gas-phase reaction AsH2(iBu) → AsH2 + iBu by PBE0-D3(BJ) => As-C distance to the leaving ligand in the reactant 1.980 Å, total Wiberg-Mayer bond order to the leaving ligand 0.98, relaxed force constant of the bond that breaks 229 N/m, Bader charge on the leaving ligand in the reactant -0.23 e, electronic dissociation energy to unrelaxed fragments 298 kJ/mol
a free-standing (11-20) film of 6 cation layers cut from α (corundum, R-3c) Al2O3, indexed on a 4.8 × 4.8 × 13.0 Å cell, at -2% biaxial strain, bare by LDA on r2SCAN+rVV10 geometries (remark: not checked against measurements) => surface energy (mean of both faces, relative to the equally strained crystal) 2.46 J/m2, energy relative to the bulk α (corundum, R-3c) phase without strain 457.3 meV per cation, energy of the equally strained crystal that it was cut from relative to the bulk α (corundum, R-3c) phase without strain 20.4 meV per cation, magnitude of the difference between its faces' vacuum levels 0.00 eV